- Zn₅Ni in P6̄2m, no. 189: r²SCAN Ni 3d PDOS at EF (states/eV/Ni atom) 0.48, Zn 3d PDOS at EF (states/eV/Zn atom) 0.008
- CeSbOS₂ in P2₁/m, no. 11: r2SCAN+rVV10 Ce 5d PDOS at EF (states/eV/Ce atom) 0.047, Ce 4f PDOS at EF (states/eV/Ce atom) 2.94, Sb 5s PDOS at EF (states/eV/Sb atom) 0.012, Sb 5p PDOS at EF (states/eV/Sb atom) 0.18, O 2p PDOS at EF (states/eV/O atom) 0.033, S 3p PDOS at EF (states/eV/S atom) 0.032
- La2Ni9Ga in Cmmm: r²SCAN La 5d PDOS at EF (states/eV/La atom) 0.34, La 4f PDOS at EF (states/eV/La atom) 0.047, Ni 3d PDOS at EF (states/eV/Ni atom) 0.71, Ga 4s PDOS at EF (states/eV/Ga atom) 0.034, Ga 4p PDOS at EF (states/eV/Ga atom) 0.36
- Rh₆CaGe₄ in P6̄m2, no. 187: r²SCAN Ca 3d PDOS at EF (states/eV/Ca atom) 0.15, Rh 4d PDOS at EF (states/eV/Rh atom) 0.52, Ge 4s PDOS at EF (states/eV/Ge atom) 0.052, Ge 4p PDOS at EF (states/eV/Ge atom) 0.14